Computed values

According to r2SCAN+rVV10, amorphous Ta0.55Hf0.27Al0.18Ox (remark: a learned potential made the glass) has an optical relative permittivity ε_opt of 4.13 and a total static dielectric constant of 17.2.